Computed values

orthorhombic TiMo$_{2}$Si$_{6}$ (C222), neutral $\mathrm{B_{i}}$ defect, 36-atom cell by DFT (PBE) -> largest displacement of a host atom 0.352 angstrom
PbFCl-type SrFBr (100), 6.3 Å film by DFT (PBEsol) -> mean nearest-neighbour (NN) spacing 2.653 angstrom, film thickness t from the outermost nuclear positions 4.348 angstrom, separation of the closest pair of atoms 2.345 angstrom
cubic CsKAgInCl$_{6}$ (F-43m) by PET-OMAD-S (machine-learned potential) -> volume per atom 27.5 Å³/atom
orthorhombic Sb$_{2}$S$_{3}$ (antimony trisulfide) (Pnma), freestanding sheet, 2 layers by MACE-MPA-0+D3(BJ) (machine-learned potential) -> cleavage energy 0.55 J m⁻²
hexagonal Mg$_{7}$Ti (P-6m2) by DFT (PBE) -> average DOS within approximately ±0.4 eV of the Fermi level 0.700 states/eV per atom, DOS spin polarization near E$_{F}$ 11.78 %, maximum site-projected spin moment 1.082 μ_B
Te8S (C2) by DFT (PBEsol) (remark: doubtful) -> arithmetic mean of the Voigt and Reuss shear moduli 21.23 GPa, isotropic Young's modulus in the Voigt–Reuss–Hill (VRH) scheme 52.47 GPa, isotropic Poisson ratio (VRH) 0.235, longitudinal acoustic velocity (polycrystalline average) 3.114 km/s, transverse sound velocity v$_{t}$ of the polycrystalline aggregate 1.831 km/s, Θ$_{D}$ (elastic) 193.0 K
monoclinic Hf$_{4}$ZrSe$_{10}$ (C2/m), freestanding sheet, 2 layers by r²SCAN+D3(BJ) (remark: doubtful) -> average electron effective mass 0.40 mₑ
Mo2SSe2Te (P21/m) by r2SCAN meta-GGA -> average electron effective mass 0.67 mₑ
Al2Cu (Immm), (001) surface, 12.4 Å film by DFT (PBE) -> vacuum work function 3.99 eV
Ga3AlP2As2 (Cm), (010) surface, 3.9 Å film by HSE06@PBE -> VBM depth below vacuum 5.92 eV
matlockite-type BaFCl (P4/nmm), (100) surface, 8.7 Å film by r2SCAN meta-GGA -> electron affinity χ 0.71 eV
monoclinic PtPd$_{2}$NiSi$_{4}$ (Pm), neutral $\mathrm{Pd_{Pt}}$ defect (site 2 of 2), 32-atom cell by r2SCAN meta-GGA -> average DOS within approximately ±0.4 eV of the Fermi level 0.263 states/eV per atom
NaCl (sodium chloride), $\mathrm{Se_{Cl}}$ defect, 1 in 16 by PBE+D3 (remark: doubtful: it includes the strain energy of another functional's geometry) -> substitution energy 3.66 eV
NaCl-type gadolinium antimonide, $\mathrm{Bi_{Sb}}$ defect, 1 in 16 by DFT (PBEsol) -> average DOS within approximately ±0.4 eV of the Fermi level 0.346 states/eV per atom, DOS spin polarization near E$_{F}$ -43.00 %, net μ$_{spin}$ per cell 111.8 μ_B, maximum site-projected spin moment 6.954 μ_B
rhombohedral Cs$_{6}$OCl$_{4}$ (R-3c) by SevenNet-0 (machine-learned potential) -> heat of formation -1.76 eV/atom
trigonal CaV$_{2}$As$_{2}$ (11-20) (P-3m1), 7.9 Å film by DFT (PBE) -> specific surface energy 1.15 J m⁻²
wurtzite ZnO (P63mc), (10-10) surface, 11.4 Å film by HSE06@PBE -> calculated minimum vertical band gap 2.566 eV [measured: bulk ZnO (P63mc): band gap 3.3 eV (298 K)]
hexagonal Ba$_{2}$AgAuBi$_{2}$ (11-20) (P-6m2), 5.0 Å film by DFT (PBE) -> VBM depth below vacuum 3.58 eV
ZrTiN2 (P4/mmm), B substituting for N (next to 2 Ti and 4 Zr), 1 in 16 by PBEsol+U -> average DOS within approximately ±0.4 eV of the Fermi level 0.397 states/eV per atom
ScPdSb, (110)-cut slab, about 9 Å thick (on the ordered crystal's own axes) by DFT (PBEsol) -> VBM depth below vacuum 3.88 eV
monoclinic Bi$_{2}$Sb$_{2}$Se$_{3}$STe$_{2}$ (Pm), freestanding sheet, 2 layers by PBE+D4 -> calculated band gap 0.64 eV
rhombohedral PdAu (10-10) (R-3m), 5.7 Å film by DFT (PBEsol) -> specific surface energy 1.62 J m⁻²
In2AlAsSb2 (P3m1), Mg substituting for In (next to 3 As and 1 Sb), 25% Mg by DFT (PBE) -> length of lattice vector a 4.431 angstrom, lattice constant c 11.14 angstrom, average distance from the dopant site to its 4 nearest neighbors 2.722 angstrom, volume change per atom -1.335 %
rhombohedral PdNiSi$_{4}$ (11-20) (R-3m), 5.9 Å film by r2SCAN meta-GGA -> vacuum work function 5.07 eV